DFT-PBEsol predicts that HfTi3Zn2 (P4mm) (remark: without LO-TO splitting) has a top zone-centre optical mode of 283 cm⁻¹.

hybrid DFT (HSE06) gives ordered Mg0.5Zn0.5SnAs2 (I-4, No. 82) (biaxial ε∥ = -1%, (100) plane) a calculated min. direct gap of 0.961 eV, an E_strain of 1.400 meV/atom and a half-trace of the in-plane stress tensor (compression negative) of -0.836 GPa.